First-principles data

Q: What does BLYP give for a neutral Se-on-Mo antisite defect (site 2 of 3) in Mo$_2$SSe$_3$ [P$\bar{6}$m2] (36-atom supercell, referenced to the pure elements) (remark: doubtful: it includes the strain energy of another functional's geometry)?
A: The formation energy is 6.0 eV.

Q: What does HSE give for the (100) surface of Pb2SSe [P4/nmm] (6.4 Å film)?
A: The EA is 3.8 eV.

Task: estimate the MACE-MPA-0+D3(BJ) (machine-learned potential) result for Lu$_2$Si$_2$O$_7$(110) surface [C2/m] (5.3-Å-thick slab).
Answer: γ$_{surf}$ 1.4 J m⁻²

Q: What does PBE+D3(BJ) give for InS [C2/m]?
A: The unit-cell parameter a is 11.69 Å, the lattice constant b is 3.973 Å, the lattice constant c is 4.240 Å, the density is 5.305 g/cc, the mean nearest-neighbour (NN) spacing is 2.553 Å and the lattice angle β of the conventional cell is 110.9 deg.
Experimentally, InS (Pnnm) has a density of 5.18 g/cm³.

Task: estimate the LDA result for an ultrathin sheet of ReSSe.
Answer: density of states within about 0.4 eV of the Fermi energy 0.542 states/eV per atom

Task: estimate the PBE0@PBE result for AuAgI$_2$(11$\bar{2}$0) surface [R3m] (4.6-Å-thick slab).
Answer: E$_{vac}$ − E$_{VBM}$ 5.9 eV

Task: estimate the r²SCAN+D3(BJ) result for Li$_9$Bi$_2$Sb(001) surface [Immm] (14.0-Å-thick slab).
Answer: E$_{vac}$ − E$_{VBM}$ 4.0 eV

Task: estimate the GGA-PBEsol result for Si replacing P (site 4 of 5) in Ga$_4$AlP$_5$ [Cm] (substitution level 1/15).
Answer: substitution energy E$_{sub}$ 2.3 eV

Task: estimate the r²SCAN result for a thin film exposing the (010) face of Ti$_2$SiGe (thickness ≈ 7 Å, indices referred to the ordered cell, Pt substituted for the outermost Ge).
Answer: WF 4.1 eV

Task: estimate the GGA-PBE result for the (110) surface plane of diamond (C) (H-passivated thin film, t = 8.8 Å).
Answer: surface energy referenced to the bulk and molecular H$_2$ -0.806 J m⁻²

Task: estimate the optB88-vdW result for SnSiGe$_2$(11$\bar{2}$0) surface [P3m1] (H-passivated thin film, t = 4.1 Å).
Answer: E$_{vac}$ − E$_{VBM}$ 5.6 eV

Q: What does LDA give for BaSrZrTiO6 [F-43m] (remark: doubtful: the cell and its end members may not have kept one structure)?
A: The energy of mixing ΔE$_{mix}$ (reference states: Ba$_2$ZrTiO$_6$ and Sr$_2$ZrTiO$_6$, both in space group Fm$\bar{3}$m) is 5.249 meV per atom.

Task: estimate the GGA-PBE result for the (010) surface of Pb6SSe2Te3 [C2/m] (6.6 Å film).
Answer: WF 4.4 eV

Q: What does GGA-PBE give for a substitutional Mn atom in fcc Ag (substitution level 1/27)?
A: The cell spin magnetic moment is 4.774 μB and the largest on-site spin moment is 4.213 μB.

Task: estimate the r²SCAN result for the (11-20) surface of LiSn2As2 [R-3m] (6.0 Å film).
Answer: WF 4.2 eV

Q: What does GGA-PBE give for Hf$_2$TiN$_3$(10$\bar{1}$0) surface [P$\bar{3}$m1] (10.8-Å-thick slab)?
A: The density of states within about 0.2 eV of the Fermi energy is 0.367 states/eV per atom.

Q: What does PET-OMat-S (machine-learned potential) give for In$_2$GaAlS$_6$ [R3]?
A: The cell volume per atom is 20 A^3/atom.

Q: What does GGA-PBEsol give for the neutral N vacancy in HfTaN$_2$ [P$\bar{6}$m2] (36-atom supercell, referenced to the pure elements)?
A: The formation energy is 3.3 eV.

Q: What does HSE give for InAlPAs(11$\bar{2}$0) surface [R3m] (4.1-Å-thick slab)?
A: The calculated bandgap energy is 2.7 eV.

Q: What does SevenNet-l3i5 (machine-learned potential) give for luzonite-type InGa$_3$N$_4$?
A: The bulk elastic modulus is 159 GPa.

Task: estimate the GGA-PBE result for a thin film exposing the (001) face of TiGe$_2$ (≈11 Å thick, Ti → Mo substitution at the outermost Ti sites).
Answer: WF 4.5 eV

Task: estimate the GGA-PBEsol result for the (100) surface of NaZnSb [P4/nmm] (8.8 Å film).
Answer: EA 3.3 eV

Q: What does revTPSS give for SrCd$_2$As$_2$(0001) surface [P$\bar{3}$m1] (14.7-Å-thick slab)?
A: The EA is 3.6 eV.

Q: What does PET-OMAD-S (machine-learned potential) give for Sb replacing Sn in C15b MgCu$_4$Sn (substitution level 1/4)?
A: The substitution energy E$_{sub}$ is 0.3 eV.